Simulation summary

Bi1 H1 In1 K1 in P3m1
functional: TASK
CBM effective mass: 0.06 m_e

Ag1 Au3 Nb6 in Amm2
functional: PET-OMat-S (machine-learned potential)
softest optical mode frequency at q = 0 (negative if unstable): 44.46 1/cm

Ca1 H1 Mg1 P1 in R3̄m
functional: AM05
calculated band gap: 1.05 eV

Cs1 Li1 Te2 Zn1 in I4̄m2
functional: WC
harmonic mean of the directional hole effective masses: 0.415 m_e
Voigt–Reuss–Hill shear modulus: 14.95 GPa
Young's modulus (Voigt–Reuss–Hill average): 36.87 GPa
elastic constant C11: 51.40 GPa
elastic constant C12: 8.90 GPa

Bi1 In2 La1 Se4 in P2/m, +2.4% biaxial strain in the (010) plane
functional: PBEsol
cell volume per atom: 30.0 Å3/atom

Ag2 Ga1 Mn1 Se4 in Ama2
functional: TM
remark: doubtful: it includes the strain energy of another functional's geometry
formation energy: -0.23 eV/atom

Cu2InSn in Pmmn, started as Pmmn
functional: r²SCAN
average DOS within approximately ±0.2 eV of the Fermi level: 0.326 states/eV per atom

MgLa2CoO6 in R-3, +0.8% uniaxial strain along [0001]
functional: PBEsol+SOC
average DOS within approximately ±0.2 eV of the Fermi level: 0.558 states/eV per atom
largest local magnetic moment (spin contribution): 0.746 μ_B
magnitude of the largest atomic orbital magnetic moment: 0.075 μ_B